{"formula": "gaseous SO2F", "case": "name: fluorodioxosulfur", "xc": "binary-encounter-Bethe (BEB) theory on G0W0 levels//ωB97X-D3(BJ)", "remark": "not checked against measurements", "total electron-impact ionization cross section at 15 eV [Å²]": 0.190, "total electron-impact ionization cross section at 20 eV [Å²]": 1.12, "total electron-impact ionization cross section at 30 eV [Å²]": 3.15, "total electron-impact ionization cross section at 50 eV [Å²]": 5.34, "total electron-impact ionization cross section at 70 eV [Å²]": 6.20, "total electron-impact ionization cross section at 100 eV [Å²]": 6.52}
{"formula": "gaseous AlF2Cl", "case": "name: chlorodifluoroaluminium", "xc": "binary-encounter-Bethe (BEB) theory on G0W0 levels//ωB97X-D3(BJ)", "remark": "not checked against measurements", "total electron-impact ionization cross section at 15 eV [Å²]": 0.335, "total electron-impact ionization cross section at 20 eV [Å²]": 1.83, "total electron-impact ionization cross section at 30 eV [Å²]": 4.33, "total electron-impact ionization cross section at 50 eV [Å²]": 6.67, "total electron-impact ionization cross section at 70 eV [Å²]": 7.41, "total electron-impact ionization cross section at 100 eV [Å²]": 7.51}
{"formula": "gaseous TaF3Cl2", "case": "name: dichlorotrifluorotantalum", "xc": "binary-encounter-Bethe (BEB) theory on Hartree-Fock orbitals with an ωB97M-V threshold", "remark": "not checked against measurements", "total electron-impact ionization cross section at 15 eV [Å²]": 0.356}
{"formula": "gaseous CoOF2", "case": "name: difluorooxocobalt", "xc": "binary-encounter-Bethe (BEB) theory on G0W0 levels//ωB97X-D3(BJ)", "remark": "not checked against measurements", "total electron-impact ionization cross section at 15 eV [Å²]": 0.137, "total electron-impact ionization cross section at 20 eV [Å²]": 1.23, "total electron-impact ionization cross section at 30 eV [Å²]": 3.22, "total electron-impact ionization cross section at 50 eV [Å²]": 5.43, "total electron-impact ionization cross section at 70 eV [Å²]": 6.40, "total electron-impact ionization cross section at 100 eV [Å²]": 6.94}
{"formula": "gaseous SnF(OH)3", "case": "name: fluorotrihydroxotin", "xc": "binary-encounter-Bethe (BEB) theory on G0W0 levels//ωB97X-D3(BJ)", "remark": "not checked against measurements", "total electron-impact ionization cross section at 15 eV [Å²]": 0.557, "total electron-impact ionization cross section at 20 eV [Å²]": 2.47, "total electron-impact ionization cross section at 30 eV [Å²]": 5.65, "total electron-impact ionization cross section at 50 eV [Å²]": 8.79, "total electron-impact ionization cross section at 70 eV [Å²]": 9.89, "total electron-impact ionization cross section at 100 eV [Å²]": 10.2}
{"formula": "gaseous SnMeF3", "case": "name: trifluoro(methyl)tin", "xc": "binary-encounter-Bethe (BEB) theory on G0W0 levels//ωB97X-D3(BJ)", "remark": "not checked against measurements", "total electron-impact ionization cross section at 15 eV [Å²]": 0.140, "total electron-impact ionization cross section at 20 eV [Å²]": 1.82, "total electron-impact ionization cross section at 30 eV [Å²]": 4.86, "total electron-impact ionization cross section at 50 eV [Å²]": 7.91, "total electron-impact ionization cross section at 70 eV [Å²]": 9.01, "total electron-impact ionization cross section at 100 eV [Å²]": 9.34}